Computed values

HSE gives the (11-20) rhombohedral Mg2Pd3Sn2 surface in No. 160 (thickness t = 9.0 Å) a vacuum work function of 4.20 eV.
DD-r2SCANH predicts that S incorporated on the Se sublattice (S_Se) in tetragonal Rb2ZnGeSe4 in No. 121 (substituted fraction x = 1/16) has a calculated largest E_g near the Fermi energy of 3.478 eV and a calculated gap between the highest occupied and lowest unoccupied levels of 3.478 eV.
HSE gives the (010) monoclinic Pb3CdSSe3 surface in No. 8 (thickness t = 4.2 Å) an average nearest-neighbor distance of 2.705 angstrom, a separation of the film's two opposite outermost atomic planes of 2.678 angstrom and a smallest interatomic separation of 2.551 angstrom.
r²SCAN gives the (100) surface of Ge in P43212 (8.9 Å film, hydrogen-capped) a surface formation energy with respect to the bulk and H2 molecules of 0.385 J/m2.